{"formula": "Ni3Ge4", "sg": "C2/m", "xc": "r²SCAN", "V/N [Å³ per atom]": 14.3}
{"formula": "Sr4Sb2N", "case": "(100) film, about 10 Å thick (on the ordered crystal's own axes)", "xc": "r²SCAN", "workfunction [eV]": 3.62}
{"formula": "tetragonal Ta2Si", "sg": "I4/mcm", "case": "potassium on the tantalum site (K_{Ta}), 1/16 substitution", "xc": "GGA-PBEsol", "average DOS within approximately ±0.4 eV of the Fermi level [states/eV per atom]": 0.571}
{"formula": "Sc2Ge2Se5", "sg": "Cm", "case": "(010) surface, 5.5 Å film", "xc": "HSE06", "average nearest-neighbor distance ⟨dNN⟩ [Å]": 2.563, "slab thickness between the outermost nuclei [Å]": 3.320, "minimum distance between any two atoms [Å]": 2.533}